DFT (r2SCAN) gives wurtzite gallium phosphide in P6₃mc, No. 186 an E(NaCl-type) − E(this structure) of 486 meV per atom.